DFT results

Formula  Space group  Method  Wavelength (dip in reflectance) [nm]  Reflectance (dip in reflectance) [%]
MgCuAgAu  P4/nmm  DFT-r2SCAN  420  37
V2MoRh  P4/mmm  DFT-r2SCAN  440  58
NbW3Te6Se2  Pmm2  r²SCAN+rVV10  430  38
Y5CS5  C2/m  DFT-r2SCAN  460  18
BaNiGa4  Pmma  DFT-r2SCAN  680  54
inverse Heusler Fe2CoGe  -  DFT-r2SCAN  450  48
ScZrRhZn  F-43m  DFT-r2SCAN  580  36
Sc2ZnP  Amm2  DFT-r2SCAN  610  33